crystal; symmetry; case; functional; result
VRh; Cmmm; +1.5% biaxial strain parallel to (100); r2SCAN; calculated energy gap 0.00 eV
Sc₂RuCo; P4/mmm; -; AM05; calculated energy gap 0.00 eV
HgTl₂PbBr₄; C2/m; -1.5% biaxial strain parallel to (010); HSE06; calculated energy gap 2.43 eV
BaMgS₂O₈; P3̄m1; -; MACE-MPA-0 (machine-learned potential); "VRH shear modulus G 29.25 GPa; VRH-averaged elastic modulus E 74.65 GPa; stiffness matrix element C11 110.8 GPa; stiffness matrix element C12 54.02 GPa; stiffness matrix element C13 28.40 GPa; stiffness matrix element C33 75.37 GPa"